Computed values

GAM predicts that YAu2Si2 (I4/mmm) (+6.75% shear strain between [110] and [001]) has a DOS within ~0.2 eV of E$_{F}$ of 0.246 states/eV per atom, a strain energy of 19.71 meV/atom and a σ$_{shear}$ of 5.088 GPa.